Simulation summary

With B3LYP-D4/C-PCM with 12 explicit outer waters, we obtain for aqueous [Ce(OH)(H2O)7]²⁺ (dodecahedral, doublet) a mean bond length from Ce to hydroxide of 2.375 Å, a mean bond length from Ce to water of 2.621 Å, a number of hydrogen bonds donated to the outer waters of 13 and a number of hydrogen bonds accepted from the outer waters of 6.